{"formula": "2H delafossite AlCuO2", "case": "(10-10) in-plane biaxial strain of -0.8%", "xc": "mBJ", "theoretical smallest direct gap [eV]": 3.196}